DFT results

Formula, Case, Functional, Remark, Standard deviation of per-atom Zn 1s binding-energy shifts in the initial-state approximation [eV], Lowest initial-state Zn 1s BE shift relative to the site average [eV], Highest initial-state Zn 1s binding energy minus the mean for the same atoms [eV]
amorphous In-Zn mixed oxide with a molar In-to-Zn ratio of 1:1, "36 Zn atoms, defect-free, quenched sample 6", DFT-r2SCAN, not checked against measurements; a learned potential made the glass, 0.28, -0.49, 0.67
amorphous In-Ga-Zn oxide (In:Ga:Zn = 2:3:1), "12 Zn atoms, defect-free, quenched sample 4", DFT-r2SCAN, not checked against measurements; a learned potential made the glass, 0.33, -0.59, 0.51
amorphous oxide with a metal composition of In:Ga:Zn = 1:4:1, "12 Zn atoms, defect-free, quenched sample 8", DFT-r2SCAN, not checked against measurements; a learned potential made the glass, 0.28, -0.49, 0.43